{"formula": "CuFeCrS4", "sg": "P4_122", "xc": "r²SCAN", "electronic DOS at the Fermi energy [per eV per atom]": 0.11}
{"formula": "RbGaAl2I8", "sg": "P-3", "xc": "r2SCAN+rVV10", "average volume of rubidium atoms by Bader partitioning [Å3]": 35.2, "average volume of gallium atoms by Bader partitioning [Å3]": 24.1, "average volume of aluminum atoms by Bader partitioning [Å3]": 6.8, "average volume of iodine atoms by Bader partitioning [Å3]": 53.1}
{"formula": "PrPdSn", "sg": "P-62m", "xc": "r²SCAN", "number of electrons in occupied 5d states per Pr atom": 2.2, "band center ε_5d − EF of occupied Pr states [eV]": -2.42, "number of electrons in occupied 4d states per Pd atom": 9.3, "band center ε_4d − EF of occupied Pd states [eV]": -3.48, "number of electrons in occupied 5s states per Sn atom": 1.4, "band center ε_5s − EF of occupied Sn states [eV]": -7.68}
{"formula": "Cu5Au2Zn", "sg": "I4/mmm", "xc": "r²SCAN", "absorptive part of the interband relative permittivity at 0.5 eV": 61, "absorptive part of the interband relative permittivity at 0.75 eV": 26, "absorptive part of the interband relative permittivity at 1 eV": 19, "absorptive part of the interband relative permittivity at 1.25 eV": 10, "absorptive part of the interband relative permittivity at 1.5 eV": 5.6, "absorptive part of the interband relative permittivity at 2 eV": 4.9}
{"formula": "Ba2CuAu6Bi", "sg": "C2/m", "xc": "r²SCAN", "E_form [eV per atom]": -0.45}
{"formula": "D024 HfPt3", "sg": "P6_3/mmc", "xc": "r²SCAN", "remark": "metallic, and in good metals electrons carry most of the heat", "B/G ratio": 2.21, "speed of sound (longitudinal) [km/s]": 4.52, "shear wave velocity [km/s]": 2.40, "average acoustic velocity [km/s]": 2.68, "θ_Debye [K]": 316, "glass limit of κ_lat [W/(m K)]": 0.81}
{"formula": "K2Ca2US6", "sg": "C2/m", "xc": "r2SCAN+rVV10 shifted to the HSE06 gap", "long-wavelength refractive index": 2.15, "electronic contribution to the dielectric constant": 4.61, "refractive index at 589 nm": 2.30, "static electronic birefringence": 0.120, "refractive-index anisotropy at 589 nm": 0.176, "lowest photon energy with direct absorption coefficient α_dir ≥ 1 μm⁻¹ [eV]": 2.88}
{"formula": "RbLaZnBr6", "sg": "P-31c", "xc": "r2SCAN+rVV10 shifted to the HSE06 gap", "ordinary refractive index at 589 nm": 1.85, "c-axis refractive index at 589 nm": 1.80}
{"formula": "La3Ag3Au", "sg": "Imm2", "xc": "r²SCAN", "average volume of lanthanum atoms by Bader partitioning [Å3]": 25.9, "average volume of silver atoms by Bader partitioning [Å3]": 27.8, "average volume of gold atoms by Bader partitioning [Å3]": 27.8}
{"formula": "Ni2AuIn", "sg": "I-4m2", "xc": "r²SCAN", "Vzz(In) [×10²¹ V/m²]": -0.71, "asymmetry parameter of the electric field gradient at In": 0.00, "magnitude of e²qQ/h at the In site [MHz]": 13.2, "highest In NQR frequency [MHz]": 2.20}
{"formula": "Sr2Rh2As", "sg": "C2/c", "xc": "r²SCAN", "average volume of strontium atoms by Bader partitioning [Å3]": 19.3, "average volume of rhodium atoms by Bader partitioning [Å3]": 25.2, "average volume of arsenic atoms by Bader partitioning [Å3]": 24.3}
{"formula": "Pt3Ga7", "sg": "Im-3m", "xc": "r²SCAN", "reflectance (λ = 450 nm) [%]": 49, "reflectance (λ = 550 nm) [%]": 55, "reflectance (λ = 633 nm) [%]": 56, "reflectance (λ = 650 nm) [%]": 56}
{"formula": "NaOH·4H2O", "sg": "C2", "xc": "r2SCAN + SOC", "SOC-induced valence-band spin splitting [meV]": 0.00, "conduction-electron spin splitting [meV]": 0.00}
{"formula": "La3Ni7Ga2", "sg": "R-3m", "xc": "r²SCAN", "hyperbolic bandwidth [eV]": 0.00, "mean ε2 over 800–2500 nm (interband only, no Drude term)": 49}
{"formula": "Li7PuO6", "sg": "R3", "xc": "r2SCAN shifted to the HSE06 gap", "long-wavelength refractive index": 1.82, "electronic contribution to the dielectric constant": 3.32, "refractive index at 589 nm": 1.86, "static electronic birefringence": 0.064, "refractive-index anisotropy at 589 nm": 0.071, "reciprocal dispersive power": 29}
{"formula": "NiAsO3", "sg": "P1", "xc": "r2SCAN+U", "me* [mₑ]": 3.70}